Simulation summary

Within PBEsol ΔSCF on r2SCAN+rVV10 geometries, a B atom (in BClHO; bonded to O and Cl, and to O of the surface) of the adsorbed product of the step O-BCl2* + H2O → O-BCl(OH)* + HCl (earlier: BCl3 binds at O-H and loses Cl as HCl) on α-cristobalite SiO2(101) with 4.9 single silanols per nm² (coverage 0.61 per nm²) (remark: its lab check passed, but had no case like this; the product may have lower forms) is found to have a B 1s binding energy (referenced to the vacuum level of the adsorbate-free surface, calibrated to one measured line) of 198.97 eV.